First-principles data

We ran HSE06 on monoclinic BeZn8Te9 [Cm] (pair arrangement: intermediate) and found that its d_min(Be–Be) is 6.095 Å.